First-principles data

Compound & Space group & System & Method & Remark & Result \\
\hline
Ca2Mg3Pd2 & C2/m & +2% biaxial strain in the (001) plane & vdW-DF-C09 & - & electronic density of states near the Fermi level (within about 0.2 eV) 0.511 states/eV per atom \\
Ba2OPo & P4/nmm & - & PET-MAD-S 1.6 (machine-learned potential) & - & incompressibility 39 GPa \\
FeCo$_{4}$Mn & No. 191 & +1.2% strain applied along the [0001] axis & DFT-LDA & doubtful & calculated bandgap 0.0 eV \\
Nb$_{2}$MoAu & No. 225 & - & BEEF-vdW & without LO-TO splitting & highest-frequency Γ mode without LO–TO splitting 195 1/cm \\
NiIn$_{2}$ & No. 225 & - & DFT-LDA & - & E$_{f}$ -0.2 eV/atom \\
TiCu$_{2}$Al & No. 225 & +3% [110] uniaxial strain, lateral dimensions fixed & EAM (force field) & without LO-TO splitting & highest-frequency Γ mode without LO–TO splitting 245 1/cm \\
ScAlN$_{2}$ & No. 115 & at a pressure of 1.5 GPa & DFT-LDA & - & calculated direct gap E$_{g}$,dir 2.824 eV \\
LiIn4F5 & I4/m & - & r2SCAN meta-GGA & - & average electron effective mass 0.27 m₀ \\